Computed values

## bare NiSi(010), in the setting Pnma, whose b is the shortest axis, surface Ni atom (bonded to 5 Si, and to I and Ti of the adsorbate; level with the adsorbate-free surface's top heavy atom) beside intact adsorbed TiI4, coverage 0.89 per nm²
PBEsol ΔSCF on r2SCAN+rVV10 geometries results
remark: its lab check passed, but had no case like this; the thin slab distorts; the surface is metastable, as it has a lower form; partly dissociated, with a bond stretched by over 18%; its calibration, in a metal, may not carry over; at best metastable, as a reacted form is lower
binding energy of the Ni 2p3/2 photoemission line (zero at the Fermi level, calibrated using one measured line): 852.72 eV